r2SCAN+rVV10 predicts that the short-circuited TiN(111)/Pca2_1-ZrO₂(001)/TiN(111) heterostructure with each electrode terminated by its Ti plane (8 cation planes thick, rock-salt TiN strained to fit the film, abrupt single-domain model, polarization counted from cubic fluorite, with 1/2 O removed for each outermost cation at its top interface, at the bottom electrode) (remark: this method missed its lab check; a band edge is near the Fermi level in r2SCAN+rVV10, so carriers may spill into the film; includes any change in the interface's bonding) has an effective screening length of 0.025 Å.